First-principles data

crystal; space group; functional; result
Cs4HClF2; P2/m; r2SCAN+rVV10; valence-band separation E_v1 − E_v2 2.38 eV
Ti5C4O; R-3m; DFT (r2SCAN); "average Bader volume per Ti atom 7.9 Å^3; average Bader volume per C atom 12.5 Å^3; average Bader volume per O atom 11.6 Å^3"
NiY3Ge3; C2/m; DFT (r2SCAN); C46 6.3 GPa
Mg2BaF8; C2/m; r2SCAN shifted to the HSE06 gap; "direct absorption onset at α = 1 μm⁻¹ 4.11 eV; calculated onset–gap separation (E_onset − E_gap) 0.16 eV; direct absorption onset at α = 10 μm⁻¹ 4.72 eV; α_direct at λ = 589 nm 0.00 per μm; photovoltaic efficiency limit of a 0.5 μm film from direct optical transitions 0.0 %"